Calculated properties

| formula | space group | case | method | remark | result |
|---|---|---|---|---|---|
| m-zirconia | - | Mg–Ge defect pair (Mg$_{\mathrm{Zr}}$–Ge$_{\mathrm{Zr}}$), lowest-energy configuration for each charge state | hybrid DFT (HSE06) | the pair may not be bound; not checked against measurements | relaxation volume for q = -4, E$_{F}$ at the VBM 11.1 Å3; relaxation volume in charge state -4 with the Fermi level at the conduction band minimum 13.4 Å3; change in formation energy per unit tensile biaxial strain in the (001) plane for charge state -4 with the Fermi level at the valence band maximum -291 meV/%; linear coefficient of E$_{f}$(ε) for uniaxial stress in the [100] direction, ε > 0 in tension, charge state -4, ε$_{F}$ at the VBM -219 meV/% |
| silicon-doped cubic-phase SrTiO$_{3}$ (Pm-3m) (Si on 3.7% of Ti sites, 6.2×10²⁰ Si atoms per cm³) | - | neutral dopants on a regular lattice, r2SCAN cell of the dopant-free crystal, SOC off | TASK on r2SCAN geometries | not checked against measurements | shift caused by doping in the lowest of the levels split from the top of the valence band -0.016 eV; share of the valence-band-edge spectral weight in the lowest split level 37 %; doping-induced shift of the second-lowest VBM-derived level 0.080 eV; spectral weight of the second-lowest sublevel of the split valence band edge 61 % |
| bare C54-TiSi2(001) | - | surface Ti atom (bonded to 7 Si, and to N of the adsorbate; 0.2 Å above the adsorbate-free surface's top heavy atom) beside reacted HfCp(NMe2)3 (split into C6H18HfN3 (on Si and Ti) and C5H5 (on Ti)), coverage 0.64 per nm² | r2SCAN on r2SCAN+rVV10 geometries | the thin slab distorts; the surface is metastable, as it has a lower form; other products may be lower | atoms-in-molecules (AIM) charge on Ti in the ground state 1.36 e; Q$_{Bader}$ of Ti (final state, incl. core-hole charge) 0.96 e |
| second transition state in the aqueous cleavage of the Ge-Ge bond of GeH(GeH3)2-GeH3 (a cluster model of germanium) by OH⁻ with N(CH3)4⁺ | - | 3 further explicit waters, etchant at 1 mol/L, its parts already together, direct path with no adduct; at this point: H transfer | B3LYP-D4/C-PCM | - | d(Ge–Ge) for the bond to the leaving group 4.217 Å; unsigned wavenumber of the imaginary mode 1362 cm⁻¹ |
| reaction Ru(hfac)2(CO)2* → Ru(CF3C(O)CC(CF3)O)(hfac)(CO)2* + H* on Ru(0001) precovered with 15.7 Zn per nm² | - | 1.59 nm² cell, hfac: hexafluoroacetylacetonate | r2SCAN+rVV10//rev-vdW-DF2 | the same calculation in rev-vdW-DF2 missed its lab check on clean surfaces' barriers; the barrier may be too high, as the path starts above the reactants' lowest state; the clean surface was searched harder than the layer; it binds differently on the clean surface | TS energy shift, covered minus clean surface, gas-referenced 4.79 eV |
| diamond cubic silicon | No. 227 | Mn–Au defect pair (Mn$_{\mathrm{i}}$–Au$_{\mathrm{Si}}$), charge 0, spin 2, about Cs symmetry, nucleus: Si with 4 Si at 2.33 to 2.36 Å, 4.83 Å from the atom with the most spin, mean of 2 alike | hybrid DFT (HSE06) | sensitive to the k-mesh; the isotropic part lacks core polarization | Fermi-contact hyperfine coupling a for silicon-29 -6.41 MHz; axial component b of the ²⁹Si hyperfine tensor (A∥ = a + 2b) -0.50 MHz |
| amorphous gallium-zinc oxide (1:1 Ga:Zn) | - | O atom (bonded to 3 Ga at 1.89 to 1.94 Å), quenched structure 8, no defects | HSE06 on r2SCAN geometries | such values missed their lab check; a learned potential made the glass | ¹⁷O QCC (C_Q) 6.44 MHz |
| hydroxylated (0001) slab of hexagonal La$_{2}$O$_{3}$ (OH coverage: 10.0 nm⁻²) | - | O atom (bonded to H and C, and to La of the surface; donating an H bond to O) of intact adsorbed acetylacetone (enol), θ = 0.83 nm⁻² | r2SCAN+rVV10 | one of several forms of this termination; the surface is metastable, as it has a lower form; at best metastable, as a reacted form is lower; a bond of the surface opens | length of the O–H bond 1.00 Å; length of the O–C bond 1.45 Å; bond length between adsorbate O and surface La 2.67 Å; d(H···O) of the donated H-bond 1.65 Å; height along the surface normal, measured from the adsorbate-free slab's topmost heavy atom 0.7 Å |
| Ta$_{5}$N$_{6}$ (tantalum nitride) | No. 193 | Ca interstitial (Ca$_{\mathrm{i}}$) | optB86b-vdW on r2SCAN geometries | not checked against measurements | solution energy of Ca relative to bulk Ca -0.26 eV |
| a-In–Ga–Zn–O with cation ratio In:Ga:Zn = 2:1:3 | - | O atom (bonded to 1 Ga and 3 Zn; 3.39 Å from the defect) at an O vacancy (charge +2; the missing O was bonded to 2 In and 1 Zn; nearest metals In at 2.3 Å, In at 2.5 Å, Zn at 2.8 Å, Ga at 2.9 Å and Ga at 3.0 Å) | HSE06 on r2SCAN geometries | such values missed their lab check; a learned potential made the glass | ¹⁷O QCC (C_Q) -3.16 MHz |
| gas-phase reaction ZnMePh → ZnMe + Ph | - | - | a collision-limit estimate on ωB97M(2)//PBE0-D3(BJ) | not checked against measurements | log10 k$_{∞}$ (s⁻¹), upper bound, 200 °C -21.0; log10 k$_{∞}$ (s⁻¹), upper bound, 300 °C -14.2; log10 k$_{∞}$ (s⁻¹), upper bound, 400 °C -9.3 |
| F-43m AlSb containing 5.4×10²⁰ cm⁻³ of Ge_Al defects (3.12% of Al sites) | - | periodically repeated neutral impurity, at the pure host's r2SCAN+rVV10 lattice constants, SOC not included | DFT (r2SCAN) | not checked against measurements | ΔE on doping of the lowest split CBM level (minority spin) -0.439 eV; spectral weight of the lowest component of the split conduction band minimum in the minority-spin channel 10 %; change in energy with doping of the next-to-lowest level split from the bottom of the conduction band, for minority spin 0.013 eV; spectral weight of the second-lowest minority-spin level derived from the conduction-band edge 88 % |